DFT results

compound & symmetry & case & functional & remark & net spin on the atom (in its Voronoi cell) [electrons] \\
\hline
diamond cubic Si & Fd-3m & Ge on Si's site next to a vacancy of Si, charge +1, spin 1/2, about Cs symmetry, nucleus: Si with 4 Si at 2.36 Å, 5.92 Å from the atom with the most spin, mean of 2 alike & PBEsol on HSE06 geometries & sensitive to the k-mesh & 0.015 \\